Simulation summary

Compound & Symmetry & Case & Functional & Remark & Result \\
\hline
trigonal BeCdHgSe₃ & P3m1 & - & HSE03 & - & calculated Eg 1.07 eV \\
V4W & R-3m & - & rMS-RPBEl & - & N(E) within ~0.2 eV of EF 1.463 states/eV per atom \\
orthorhombic CHf₂N₂Ta₂ & Imm2 & - & PET-OMat-S (machine-learned potential) & - & E_f -1.13 eV atom⁻¹ \\
tetragonal Co₄Fe₃Ge & P4/mmm & at 8 GPa & r²SCAN & - & volumetric change -3.660 % \\
orthorhombic AlNbRu₃Ti & Amm2 & - & r2SCAN+SOC & - & N(E) within ~0.2 eV of EF 0.176 states/eV per atom \\
tetragonal GeMg₂PbSb₄ & I4̄ & - & MACE-MPA-0 (machine-learned potential) & - & Hill-averaged shear modulus GH 8.74 GPa; Hill Young's modulus EH 24.49 GPa; second-order elastic constant C11 50.18 GPa; second-order elastic constant C12 37.50 GPa; second-order elastic constant C13 36.28 GPa; second-order elastic constant C33 48.50 GPa \\
tetragonal CdK₂Se₄Si & I4̄2m & - & r²SCAN & doubtful & mh* (harmonic average over directions) 1.429 mₑ \\
hexagonal NiRu₃ & P6̄m2 & - & PBEsol & - & wavenumber of the lowest-lying optical phonon at the Brillouin zone centre (negative if imaginary) 131.4 cm-1; phonon resistivity ρph perpendicular to c at T = 300 K 9.464 uOhm cm; c-axis electron-phonon resistivity at 300 K 13.34 uOhm cm; λ 0.344; average distance an electron travels between collisions at 300 K 6.405 nm \\